compound & symmetry & system & functional & remark & ΔE$_{sub}$ [eV] \\
\hline
Sn$_{3}$GeSi$_{6}$ & R3m, #160 & bismuth substituting for tin (Bi$_{Sn}$) (site 2 of 3), substituted fraction x = 1/12 & r2SCAN+rVV10 & - & 1.13 \\
CoNi$_{2}$Al$_{4}$ & R$\bar{3}$m, #166 & gold substituting for nickel (Au$_{Ni}$), substituted fraction x = 1/8 & rMS-RPBEl & doubtful: it includes the strain energy of another functional's geometry & 0.58 \\
CaAl$_{4}$ & I4/mmm, #139 & lanthanum substituting for calcium (La$_{Ca}$), substituted fraction x = 1/9 & PBEsol & - & -0.80 \\
InAlO$_{2}$ & R$\bar{3}$m, #166 & titanium substituting for aluminum (Ti$_{Al}$), substituted fraction x = 1/7 & r2SCAN & doubtful & 0.17 \\
Mg$_{2}$SnSiAs$_{4}$ & I$\bar{4}$, #82 & indium substituting for magnesium (In$_{Mg}$) (site 2 of 2), substituted fraction x = 1/10 & LDA & doubtful: it includes the strain energy of another functional's geometry & 1.45 \\
Cd$_{4}$Zn$_{4}$S$_{5}$Te$_{3}$ & P3m1, #156 & selenium substituting for sulfur (Se$_{S}$) (site 5 of 5), substituted fraction x = 1/15 & r2SCAN & - & -0.03 \\
VIr$_{3}$ & Pm$\bar{3}$m, #221 & ruthenium substituting for iridium (Ru$_{Ir}$), substituted fraction x = 1/24 & HSE06 & - & 0.42 \\
HgZn$_{5}$S$_{5}$Se & P3m1, #156 & tellurium substituting for sulfur (Te$_{S}$) (site 5 of 5), substituted fraction x = 1/20 & r2SCAN+D3(BJ) & - & 1.34 \\